Formula; Symmetry; System; Functional; Calculated Eg [eV]
PtNi3Al4 intermetallic; I4/mmm; (100) face, slab thickness = 4.1 Å; DFT-PBEsol; 0.0